First-principles data

With DFT-HSE06, we obtain for TlTeO3F (P21/m) a calculated band gap of 2.58 eV.
With DFT-r2SCAN, we obtain for hafnium titanate (I4_1md, tetragonal) a lowest zone-center optical phonon frequency (negative if imaginary) of 56.99 cm⁻¹, a one-third of the trace of the high-frequency dielectric tensor of 5.571, an isotropically averaged refractive index n(λ → ∞) of 2.360 and a ne − no of 0.156. In experiments on HfTiO4 (orthorhombic, Pbcn), the refractive index is 2.08 (film, at 550 nm, as deposited, XPS Hf:Ti 0.48:0.52).